amorphous InGaZnO4 cooled from the melt at 3 K/ps, O atom (bonded to 1 In, 2 Ga and 1 Zn; 3.77 Å from the defect) at an O vacancy holding two H (charge 0; as two H on metals; the missing O was bonded to 3 Ga; nearest metals Ga at 1.6 Å, Ga at 2.1 Å, Ga at 2.8 Å, Ga at 2.9 Å and Zn at 3.3 Å) / r²SCAN (remark: not checked against measurements; a learned potential made the glass; includes a lasting rearrangement of the glass; with the core hole its sign may differ) / O 1s BE shift (initial state only) vs. mean O BE of the defect-free film: 0.27 eV / initial-state O 1s core-level shift (CLS) from the same atom's binding energy in the pristine structure: -0.13 eV
amorphous In-Ga-Zn-O (In:Ga:Zn = 2:1:1), O atom (bonded to 3 In and 1 Ga; 2.60 Å from the defect) at an O vacancy holding one H (charge -1; as H on metal; the missing O was bonded to 2 In and 1 Ga; nearest metals In at 1.9 Å, Ga at 2.1 Å, In at 2.3 Å, Zn at 2.7 Å and Zn at 3.2 Å) / r²SCAN (remark: not checked against measurements; a learned potential made the glass; it may ionize in a larger cell; metals trap two of the electrons, and in HSE06 such forms are almost never as stable as charge +1; without the cell's charged background, about 0.2 eV higher per unit of positive charge; with the core hole its sign may differ) / O 1s BE shift (initial state only) vs. mean O BE of the defect-free film: -0.26 eV / initial-state O 1s core-level shift (CLS) from the same atom's binding energy in the pristine structure: 0.03 eV
a-In-Zn-O (cation ratio In:Zn = 1:1), O atom (bonded to 2 In and 2 Zn; 3.00 Å from the defect) at interstitial H (charge -1; as H on metal; nearest metals Zn at 1.7 Å, In at 1.9 Å, Zn at 2.5 Å, Zn at 3.2 Å and In at 3.3 Å) / r²SCAN (remark: not checked against measurements; a learned potential made the glass; usually not the lowest form at this charge; without the cell's charged background, about 0.2 eV higher per unit of positive charge; with the core hole its sign may differ) / O 1s BE shift (initial state only) vs. mean O BE of the defect-free film: -0.06 eV / initial-state O 1s core-level shift (CLS) from the same atom's binding energy in the pristine structure: 0.01 eV
amorphous In-Ga-Zn-O (In:Ga:Zn = 2:1:3), O atom (bonded to 2 In and 2 Zn; 3.20 Å from the defect) at an O vacancy holding one H (charge -1; as H on metal; the missing O was bonded to 1 In, 2 Ga and 1 Zn; nearest metals Ga at 1.3 Å, In at 1.7 Å, Zn at 2.7 Å, Ga at 3.1 Å and Zn at 3.3 Å) / r²SCAN (remark: not checked against measurements; a learned potential made the glass; metals trap two of the electrons, and in HSE06 such forms are almost never as stable as charge +1; without the cell's charged background, about 0.2 eV higher per unit of positive charge; with the core hole its sign may differ) / O 1s BE shift (initial state only) vs. mean O BE of the defect-free film: 0.10 eV / initial-state O 1s core-level shift (CLS) from the same atom's binding energy in the pristine structure: -0.26 eV
amorphous In-Ga oxide (In:Ga = 1:1), O atom (bonded to 1 In and 2 Ga; to 2 In and 1 Ga without the defect; 3.58 Å from the defect) at an O vacancy holding one H (charge -1; as H on metal; the missing O was bonded to 1 In and 2 Ga; nearest metals In at 1.5 Å, Ga at 1.7 Å, Ga at 2.7 Å, Ga at 3.5 Å and In at 3.7 Å) / r²SCAN (remark: not checked against measurements; a learned potential made the glass; metals trap two of the electrons, and in HSE06 such forms are almost never as stable as charge +1; without the cell's charged background, about 0.2 eV higher per unit of positive charge; with the core hole its sign may differ) / O 1s BE shift (initial state only) vs. mean O BE of the defect-free film: -0.12 eV / initial-state O 1s core-level shift (CLS) from the same atom's binding energy in the pristine structure: 0.44 eV
a-In-Zn-O (cation ratio In:Zn = 1:3), O atom (bonded to 1 In and 3 Zn; 2.70 Å from the defect) at interstitial H (charge +1; as a hydroxyl; nearest metals Zn at 2.3 Å, In at 2.5 Å, Zn at 2.7 Å, Zn at 2.7 Å and Zn at 2.8 Å) / r²SCAN (remark: not checked against measurements; a learned potential made the glass; includes a lasting rearrangement of the glass; without the cell's charged background, about 0.2 eV higher per unit of positive charge; with the core hole its sign may differ) / O 1s BE shift (initial state only) vs. mean O BE of the defect-free film: 0.27 eV / initial-state O 1s core-level shift (CLS) from the same atom's binding energy in the pristine structure: -0.03 eV
a-In-Zn-O (cation ratio In:Zn = 1:2), O atom (bonded to 1 In and 3 Zn; 3.14 Å from the defect) at an O vacancy (charge 0; the missing O was bonded to 1 In and 3 Zn; nearest metals In at 1.9 Å, Zn at 2.0 Å, Zn at 2.5 Å, Zn at 2.6 Å and Zn at 3.3 Å) / r²SCAN (remark: not checked against measurements; a learned potential made the glass; the structure isn't a minimum in HSE06; includes a lasting rearrangement of the glass; with the core hole its sign may differ) / O 1s BE shift (initial state only) vs. mean O BE of the defect-free film: 0.54 eV / initial-state O 1s core-level shift (CLS) from the same atom's binding energy in the pristine structure: -0.01 eV
amorphous In-Ga-Zn oxide (In:Ga:Zn = 1:2:1), O atom (bonded to 1 In, 1 Ga and 1 Zn; 2.76 Å from the defect) at an O vacancy (charge 0; the missing O was bonded to 3 In; nearest metals In at 1.8 Å, In at 2.0 Å, In at 2.6 Å, Ga at 3.4 Å and Ga at 4.0 Å) / r²SCAN (remark: not checked against measurements; a learned potential made the glass; includes a lasting rearrangement of the glass; with the core hole its sign may differ) / O 1s BE shift (initial state only) vs. mean O BE of the defect-free film: 0.54 eV / initial-state O 1s core-level shift (CLS) from the same atom's binding energy in the pristine structure: 0.43 eV